Calculated properties

| Crystal | Symmetry | System | Method | Result |
|---|---|---|---|---|
| FeCo5Ga2 | I4/mmm, #139 | - | r²SCAN+DMFT at 600 K with a fixed double counting, paramagnetic, with an assumed rate for phonons | ρ(T = 600 K) calculated within DMFT 146 μΩ·cm; DFT+DMFT thermopower S(600 K) -1.6 μV/K |
| TmMn6Si6 | P6/mmm, #191 | - | r²SCAN+DMFT at 600 K with a fixed double counting, paramagnetic, with an assumed rate for phonons | ρ(T = 600 K) calculated within DMFT 102 μΩ·cm |
| Cr3MnAl2 | P4/mmm | double counting: fixed, bands: r2scan, kelvin: 600 | r²SCAN+DMFT at 600 K with a fixed double counting, paramagnetic, with an assumed rate for phonons | ρ(T = 600 K) calculated within DMFT 125 μΩ·cm; DFT+DMFT thermopower S(600 K) -6.9 μV/K |
| CrCo6Ga5 | Cmmm, #65 | - | r²SCAN+DMFT at 600 K with a fixed double counting, paramagnetic, with an assumed rate for phonons | ρ(T = 600 K) calculated within DMFT 151.1 μΩ·cm; paramagnetic-state thermoelectric power at 600 K from dynamical mean-field theory -25 μV/K |
| Fe5GeB2 | I4/mcm, #140 | - | r²SCAN+DMFT at 600 K with a fixed double counting, paramagnetic, with an assumed rate for phonons | ρ(T = 600 K) calculated within DMFT 139 μΩ·cm |
| Mn4N3 | I4/mmm, #139 | - | r²SCAN+DMFT at 600 K, paramagnetic, with an assumed rate for phonons | ρ(T = 600 K) calculated within DMFT 176 μΩ·cm; DFT+DMFT thermopower S(600 K) -13.3 μV/K |
| MnCo2Ni8 | C2/m, #12 | - | r²SCAN+DMFT at 600 K with a fixed double counting, paramagnetic, with an assumed rate for phonons | ρ(T = 600 K) calculated within DMFT 49 μΩ·cm; paramagnetic-state thermoelectric power at 600 K from dynamical mean-field theory 2 μV/K |
| CrMn4Co10Ga5 | R-3m | - | r²SCAN+DMFT at 600 K with a fixed double counting, paramagnetic, with an assumed rate for phonons | ρ(T = 600 K) calculated within DMFT 188 μΩ·cm; paramagnetic-state thermoelectric power at 600 K from dynamical mean-field theory -7 μV/K |
| hexagonal Mn5Si3 | - | - | r²SCAN+DMFT at 600 K with a fixed double counting, paramagnetic, with an assumed rate for phonons | ρ(T = 600 K) calculated within DMFT 153 μΩ·cm |
| Fe2CoAl | Immm, #71 | - | r²SCAN+DMFT at 600 K with a fixed double counting, paramagnetic, with an assumed rate for phonons | ρ(T = 600 K) calculated within DMFT 123 μΩ·cm; DFT+DMFT thermopower S(600 K) -5.1 μV/K |
| FeCoSi | Pnma | - | r²SCAN+DMFT at 600 K with a fixed double counting, paramagnetic, with an assumed rate for phonons | ρ(T = 600 K) calculated within DMFT 112 μΩ·cm |
| η-W6Fe6C | - | - | r²SCAN+DMFT at 600 K with a fixed double counting, paramagnetic, with an assumed rate for phonons | ρ(T = 600 K) calculated within DMFT 72 μΩ·cm |